Crystal  Space group  Theory  Remark  Magnetization M [μB per atom]
SbN2S2Cl5  C2/m, #12  r2SCAN+D4  -  0.00
CaLuCrO4  Pc, #7  r2SCAN+U  -  0.00
LiTi4MoAl4  P4/m  DFT-r2SCAN  -  0.00
Cs2Ba4I9  P-1  r2SCAN+rVV10  the magnetic order is undecided  0.07
MgIn2TiO6  Pmmn, #59  r2SCAN+U  -  0.00
Hf3Ta4C6Cl2  P-3m1, #164  r2SCAN+rVV10  -  0.00
SrAgAs  P6_3/mmc, #194  r2SCAN+rVV10  -  0.00
VMo(BO3)2  R-3, #148  r2SCAN+U  -  0.50
Tl2CdSnS4  Pmma, #51  DFT-r2SCAN  -  0.00
Cu3MnO5  P2/m, #10  DFT-r2SCAN  the magnetic order is undecided  0.00
RbNdTe2  P6_3/mmc, #194  DFT-PBE  4f moments left out  0.00
Li4NbS2Cl3  R3m, #160  HSE06+D3  -  0.00